methyl-functionalized amorphous SiO<sub>2</sub> (model of SiOCH) with 2.8 Si-CH<sub>3</sub>/nm² and 1.4 OH/nm², reaction O-H* + Ru(C6H6)(chd) → O-Ru(C6H6)(chd·H)* (Ru(C6H6)(chd) = (benzene)(1,3-cyclohexadiene)ruthenium), cell footprint 1.45 nm²; r2SCAN+rVV10 (remark: one patch of a glass that a learned potential made; the slab may have a lower form); d<sub>TS</sub>(H–C) of the bond formed in the reaction: 1.15 Å; d<sub>TS</sub>(Ru–O) of the bond formed in the reaction: 2.85 Å; d<sub>TS</sub>(O–H) of the bond cleaved in the reaction: 1.81 Å; lower bound on the saddle-point imaginary frequency: 124 cm-1; zero-point energy correction to the transition-state energy relative to the separated reactants: 0.05 eV